Calculated properties

DFT (r2SCAN) gives CePdPb in P6̄2m, hexagonal a mean atomic volume of 24.4 Å³/atom.